Calculated properties

Formula	Space group	Theory	Frequency of the lowest Γ-point optical mode (negative values denote imaginary frequencies) [cm⁻¹]
AlSc2N3	C2/c, no. 15	GGA-PBEsol	127.5